Simulation summary

Q: What does NEVPT2 give for HgGa₂O₄ (Fd3̄m, No. 227)?
A: The Co²⁺ ⁴T_1(F) absorption band energy is 0.83 eV and the Co²⁺ ⁴T_1(P) band position is 2.45 eV.

Q: What does NEVPT2 give for CuHgSiPS2 (C2221)?
A: The Co²⁺ ⁴T_1(F) absorption band energy is 0.85 eV and the Co²⁺ ⁴T_1(P) band position is 2.37 eV.

Task: estimate the NEVPT2 result for Cd₃BeSe₄ (P4̄3m, No. 215).
Answer: Co²⁺ ⁴T_1(F) absorption band energy 0.69 eV and Co²⁺ ⁴T_1(P) band position 2.29 eV

Q: What does NEVPT2 give for orthorhombic ZnSiN2 (Pna21)?
A: The Co²⁺ ⁴T_1(F) absorption band energy is 0.93 eV and the Co²⁺ ⁴T_1(P) band position is 2.44 eV.